r²SCAN gives gallium vanadate (GaVO₄) (space group Cmcm, orthorhombic) (remark: without LO-TO splitting) an ω_max(Γ) of 963 cm⁻¹.